Ba3Sr2Cl10 (R-3m, no. 166) was studied in G₀W₀@r2SCAN, before the exciton, where its computed Eg (G0W0, no excitonic correction) equals 8.11 eV.
K2ZnTe2 (Ibam, no. 72) was studied in G₀W₀@r2SCAN, before the exciton, where its computed Eg (G0W0, no excitonic correction) equals 3.61 eV.
C22F14 (C2/m, no. 12) was studied in G₀W₀@r2SCAN, before the exciton, where its computed Eg (G0W0, no excitonic correction) equals 4.41 eV.